{"formula": "SnPtSe4", "case": "two-dimensional crystal, -2% in-plane biaxial strain", "xc": "LDA", "ionization energy [eV]": 5.48}
{"formula": "Hf2ZrSiO8", "sg": "Cm", "xc": "PBE", "formation energy [eV per atom]": -3.15}
{"formula": "Ti3Co3Ge2Si", "sg": "P-6", "xc": "PET-OMat-S (machine-learned potential)", "shear modulus (Hill average) [GPa]": 80.46, "Young's modulus (Hill average) [GPa]": 208.1, "elastic constant C11 [GPa]": 260.6, "elastic constant C12 [GPa]": 107.0, "elastic constant C13 [GPa]": 132.6, "elastic constant C33 [GPa]": 245.8}
{"formula": "Ta2NbSi3C6", "sg": "P3m1", "xc": "PBE", "volume [Å³ per atom]": 12.4}
{"formula": "1T-PtSe2", "case": "at a pressure of 2 GPa", "xc": "PBE+D3(BJ)", "change in volume [%]": -2.783}
{"formula": "PtNiAl3", "sg": "P3m1", "case": "at 16 GPa", "xc": "r2SCAN", "lattice constant a [Å]": 3.987, "lattice constant c [Å]": 4.922, "density [g/cm³]": 8.204, "mean distance to the nearest neighbour [Å]": 2.395, "shortest distance from Pt to its first shell of neighbours [Å]": 2.429, "longest distance from Pt to its first shell of neighbours [Å]": 2.765}
{"formula": "BaCaHf2O6", "sg": "P4/mmm", "xc": "PBEsol", "remark": "doubtful", "lattice constant c [Å]": 8.227}
{"formula": "D03 Fe3Ga", "sg": "Fm-3m", "xc": "r2SCAN", "remark": "without LO-TO splitting", "highest zone-center phonon [cm⁻¹]": 288}